DFT results

Within GGA-PBEsol, rhombohedral Mn3Fe2Co2 [R3m] is found to have a formation energy of 0.0 eV per atom.
In3Ga2As2Sb3 [I-4m2] was studied in optB88-vdW (remark: doubtful: it includes the strain energy of another functional's geometry), where its formation energy equals -0.1 eV per atom.